Simulation summary

crystal	case	theory	remark	E_seg relative to a substitutional site in bulk NiAl (negative if bound) [eV]
cobalt substituting for nickel at the Σ9 (221)[11̄0] symmetric tilt grain boundary in CsCl-type NiAl	substituting on the most compressed Ni site, one solute atom per 0.74 nm²	r²SCAN	not checked against measurements	0.33